Calculated properties

- Ge$_3$Hf$_3$N$_8$ (space group P$\bar{6}$), under biaxial strain of -2% in the (0001) plane: PBEsol strain normal to the (0001) plane 1.174 %
- Fe$_3$GaBi (space group R$\bar{3}$m), under biaxial strain of -0.8% in the (0001) plane: PBE strain normal to the (0001) plane 0.458 %
- GeSi$_5$C$_5$Sn (space group P3m1), under biaxial strain of +0.5% in the (0001) plane: PBE strain normal to the (0001) plane -0.290 %
- MgZn$_2$O$_3$ (space group P3m1), under biaxial strain of +0.75% in the (0001) plane: PBE strain normal to the (0001) plane -0.537 %
- ordered In$_{0.5}$Al$_{0.5}$P$_{0.75}$As$_{0.25}$ (space group R3m), under biaxial strain of -3.6% in the (0001) plane: PBE strain normal to the (0001) plane 2.025 %
- ordered Cd$_{0.5}$Zn$_{0.5}$Te (space group R3m), under biaxial strain of -4.5% in the (0001) plane: PBEsol strain normal to the (0001) plane 3.349 %
- ordered CdIn$_{1.5}$Ga$_{0.5}$O$_4$ (space group R$\bar{3}$m), under biaxial strain of +1.6% in the (0001) plane: PBE strain normal to the (0001) plane -1.328 %
- Hf2Zr2Ti3N7 (space group R3m), +1.5% biaxial strain in the (0001) plane: LDA strain normal to the (0001) plane -1.263 %
- MoCo$_9$ (space group P$\bar{6}$m2), under biaxial strain of +1.6% in the (0001) plane: PBEsol strain normal to the (0001) plane -0.997 %
- Cd$_2$BiTaO$_6$ (space group R$\bar{3}$), under biaxial strain of -1% in the (0001) plane: PBE strain normal to the (0001) plane 1.042 %
- FeCoSi4 (space group R-3m), +1.2% biaxial strain in the (0001) plane: PBEsol strain normal to the (0001) plane -1.201 %
- MgZnGe2O6 (space group R3), +4.5% biaxial strain in the (0001) plane: PBEsol strain normal to the (0001) plane -2.740 %
- ordered InGa$_{0.5}$Al$_{0.5}$O$_3$ (space group R3), under biaxial strain of +1.6% in the (0001) plane: PBE strain normal to the (0001) plane -1.267 %
- Sn$_7$Si$_5$ (space group P3m1), under biaxial strain of -1% in the (0001) plane: PBE strain normal to the (0001) plane 0.604 %
- ordered Ta$_{0.5}$Nb$_{0.5}$C (space group R$\bar{3}$m), under biaxial strain of -1.5% in the (0001) plane: PBE strain normal to the (0001) plane 1.061 %
- ordered NaTa$_{0.5}$Nb$_{0.5}$O$_3$ (space group R3), under biaxial strain of -1.5% in the (0001) plane: PBE strain normal to the (0001) plane 1.068 %
- calcite-type sodium nitrate, under biaxial strain of +1.2% in the (0001) plane: PBEsol strain normal to the (0001) plane -1.355 %
- MnFePtNi9 (space group P3m1), -2.4% biaxial strain in the (0001) plane: PBEsol strain normal to the (0001) plane 1.479 %
- Al$_2$NP (space group P3m1), under biaxial strain of -0.75% in the (0001) plane: PBE strain normal to the (0001) plane 0.354 %
- Hf$_2$Mo$_3$C$_5$ (space group R$\bar{3}$m), under biaxial strain of +1% in the (0001) plane: PBEsol strain normal to the (0001) plane -0.820 %
- CuGaS2 (space group R-3m), -1.5% biaxial strain in the (0001) plane: r2SCAN strain normal to the (0001) plane 1.162 %
- 4H-zinc sulphide, under biaxial strain of -1.5% in the (0001) plane: PBEsol strain normal to the (0001) plane 0.979 %
- ordered AgTa$_{0.5}$Nb$_{0.5}$O$_3$ (space group R3), under biaxial strain of +1.5% in the (0001) plane: PBEsol strain normal to the (0001) plane -1.636 %
- ordered Zr$_{0.8}$Hf$_{0.2}$O$_2$ (space group R$\bar{3}$m), under biaxial strain of +1% in the (0001) plane: PBEsol strain normal to the (0001) plane -1.196 %
- Bi$_2$Te$_3$ (bismuth telluride) (space group R$\bar{3}$m), under biaxial strain of +1.2% in the (0001) plane: PBE+D3(BJ) strain normal to the (0001) plane -1.324 %
- ordered Hf$_{0.5}$Zr$_{0.5}$MoN$_2$ (space group P$\bar{6}$m2), under biaxial strain of +2% in the (0001) plane: PBE strain normal to the (0001) plane -1.052 %
- MnFeGe$_2$ (space group P6/mmm), under biaxial strain of +1% in the (0001) plane: LDA strain normal to the (0001) plane -0.521 %
- SnGe$_7$Si$_4$ (space group P3m1), under biaxial strain of +3% in the (0001) plane: PBEsol strain normal to the (0001) plane -0.974 %
- KZn2BO3Cl2 (space group R32), ε_biax = +1.6% in the (0001) plane: PBEsol strain normal to the (0001) plane -2.190 %
- NbWS$_4$ (space group P$\bar{3}$m1), under biaxial strain of -1.5% in the (0001) plane: PBE+D3(BJ) strain normal to the (0001) plane 0.420 %
- In2GaTe2Se (space group P3m1), -4.5% biaxial strain in the (0001) plane: PBEsol strain normal to the (0001) plane 5.298 %
- MnZrO$_3$ (space group R3c), under biaxial strain of -2% in the (0001) plane: PBE strain normal to the (0001) plane 2.087 %